First-principles data

LAK on r2SCAN geometries predicts that an O atom (bonded to 2 Ga and 1 Zn; 2.87 Å from the defect) at an O vacancy (charge 0; the missing O was bonded to 2 Ga and 1 Zn; nearest metals Ga at 1.7 Å, Zn at 1.9 Å, Ga at 2.9 Å, Ga at 3.0 Å and Ga at 3.6 Å) in Ga-Zn-O in the amorphous phase (Ga:Zn at. ratio 1:1) (remark: such values missed their lab check; a learned potential made the glass; includes a lasting rearrangement of the glass; the sign means little, as η is near 1) has a C_Q (e²qQ/h) of ¹⁷O of -3.64 MHz.